V_O near the a-HfO₂/a-In₃GaZn₂O₈ interface, 3.3 Å into the amorphous HfO2 from interface 1, at a site bonded to 4 Hf / TASK (remark: one site in one model; shallow levels aren't counted; a nearby site is lower; a lower state of another sort isn't counted; includes a wider rearrangement of the stack; a lower structure may be missing) / stable charge across the gap of amorphous In3GaZn2O8: 2 e
O vacancy with added H near the amorphous Al₂O₃/amorphous In₃GaZn₂O₈ interface, 0.4 Å into the amorphous In3GaZn2O8 from interface 1 / HISS (remark: one site in one model; shallow levels aren't counted; the passivant doesn't stay bonded at the defect; its depth differs with its charge) / stable charge across the gap of amorphous In3GaZn2O8: 3 e